{"compound": "PbSiO4", "space_group": "I41md", "method": "DFT (r2SCAN)", "remark": "doubtful: the cell and its end members may not have kept one structure", "mixing enthalpy with respect to P42/mnm PbO2 and P42/mnm SiO2 [meV atom⁻¹]": 217.4}
{"compound": "PbSi3O8", "space_group": "Immm", "method": "revPBE+D3", "remark": "doubtful: it includes the strain energy of another functional's geometry", "mixing enthalpy with respect to P42/mnm PbO2 and P42/mnm SiO2 [meV atom⁻¹]": 230.5}